First-principles data

crystal; space group; system; method; remark; net magnetic moment [μB per atom]; experiment
ZnRh5Fe4; P4/mmm; -; TASK; -; 1.83; -
HfMn2TeO8; Cmmm; FM ordering; hybrid DFT (HSE06); -; 0.50; -
Ru3Hf2N5; I4/mmm; -; DFT-PBEsol; -; 0.10; -
Fe4Co8Si3Ge; Pm-3m; -; DFT (r2SCAN); -; 1.50; -
VLiCs2I6; P-3m1; +2% [0001] uniaxial strain; PBEsol+SOC; -; 0.20; -
strontium manganite (SrMnO3); R-3c; -; DFT-PBEsol; not the ground state; 0.60; -
Fe7Pb; I4/mmm; -; HSE03; -; 2.46; -
CuNpSbO; P4/nmm; -; DFT-PBEsol; -; 0.83; -
MnCrF5; C2/c; -; hybrid DFT (HSE06); -; 1.14; -
Ag2ErLaSi2; P-3m1; -; hybrid DFT (HSE06); -; 0.51; -
Cu3Ti2; I4/mmm; -; DFT-PBEsol; -; 0.15; -
barium iron tantalate (Ba2FeTaO6); P4/mmm; biaxially strained by +1.6% in the (001) plane, cell otherwise fixed; BLYP; not the ground state; 0.44; -
AlCo3Ti2; Cmmm; -; SOGGA; -; 0.31; -
Ga5CoDy; P4/mmm; -; hybrid DFT (HSE06); -; 0.73; -
Rh6NiCu; C2/m; -; hybrid DFT (HSE06); -; 0.30; -
L12 Fe3Ge; -; +2% (001) biaxial strain; DFT (r2SCAN); -; 1.96; unstrained Fe3Ge (cubic, Pm-3m): saturation moment per atom 1.65 μB